formula & symmetry & functional & result \\
\hline
K$_2$BiHCl$_6$ & P1 & r²SCAN+rVV10 & atomic volume 28.1 Å^3/atom \\
KBH$_4$ & R$\bar{3}$m & r²SCAN+SOC & r2SCAN band gap with spin-orbit coupling 6.52 eV \\
Rh2CrGa & P4/mmm & DFT-r2SCAN & principal EFG component V$_{zz}$ at the Rh site -0.10 ×10²¹ V/m²; EFG asymmetry parameter η at the Rh site 0.59; principal EFG component V$_{zz}$ at the Cr site -0.22 ×10²¹ V/m²; EFG asymmetry parameter η at the Cr site 0.00; modulus of the chromium nuclear quadrupole coupling e²Qq/h 0.805 MHz; highest-frequency Cr NQR line 0.402 MHz \\
SrPu$_4$O$_{12}$ & C2/m & DFT-HSE06 & computed E$_g$ 2.01 eV \\
Y$_4$OsCl$_4$ & C2/c & r²SCAN+rVV10 & average Bader charge of Y 1.66 e; average Bader charge of Os -3.27 e; average Bader charge of Cl -0.85 e \\
Sr$_2$Pd$_4$Ga$_3$Sn & P$\bar{4}$m2 & DFT-r2SCAN & N(E$_F$) with SOC 0.44 per eV per atom \\
GaHfTa$_2$N$_2$ & P6$_3$/mmc & DFT-r2SCAN & imaginary dielectric function ε$_2$ (interband only) at 3 eV 15; imaginary dielectric function ε$_2$ (interband only) at 5 eV 6.2 \\
Na$_3$Tm$_2$ScTe$_6$ & C2/m & r²SCAN+rVV10 & m$_e$* along b 0.47 m0; electron effective mass in a direction tilted 4 degrees from the a axis 0.50 m0; electron effective mass along a direction 4° from the reciprocal axis c* 0.87 m0 \\
Ta4FePt & P4/mcc & DFT-r2SCAN & Ta 5d partial density of states at the Fermi level per eV per Ta atom 0.81; Fe 3d partial density of states at the Fermi level per eV per Fe atom 0.64; Pt 5d partial density of states at the Fermi level per eV per Pt atom 0.16 \\
Hf$_3$Ir$_2$AuAl$_3$ & P$\bar{6}$2m & DFT-r2SCAN & formation energy per atom -0.88 eV per atom \\
RbKAgSb & P2$_1$/m & r²SCAN+rVV10 & modulus of the potassium nuclear quadrupole coupling e²Qq/h 1.15 MHz; highest-frequency K NQR line 0.621 MHz; principal EFG component V$_{zz}$ at the Ag site -18.9 ×10²¹ V/m²; EFG asymmetry parameter η at the Ag site 0.14; principal EFG component V$_{zz}$ at the Sb site -9.26 ×10²¹ V/m²; EFG asymmetry parameter η at the Sb site 0.73 \\
K3Y3HfSe8 & R-3m & r²SCAN+rVV10 & m$_h$* (ab plane) 0.49 m0; hole effective mass along c 6.6 m0 \\